Calculated properties

| Crystal | Space group | Theory | Result |
|---|---|---|---|
| HgGa₂Cl₈ (mercury gallium chloride) | C2/m, No. 12 | r²SCAN+rVV10 | electron effective mass m_e* at 7° from a 0.71 m0; electron effective mass m_e* along the b direction 1.2 m0; electron effective mass along a direction 7° from the reciprocal axis c* 1.2 m0 |
| AgZnCrF₆ (silver zinc chromium fluoride) | P3̄1c, No. 163 | r²SCAN+U | pressure coefficient of the band gap dE_g/dP -49.5 meV/GPa; calculated band-gap deformation potential dE_g/d ln V 2.45 eV; calculated dE_g^dir/d ln V 2.45 eV; logarithmic derivative of the magnetic moment with respect to volume 0.02; modulus of hydrostatic compression 49.5 GPa |
| intermetallic HfZr₁₂Bi₃ | Pmmm, No. 47 | DFT-r2SCAN | L* value 81; a* value -2; yellowness (b*) 7; C* 7 |
| MoNi3 | Pmmn | DFT-r2SCAN | ε_1 at 633 nm 6.3; ε″(633 nm) 47 |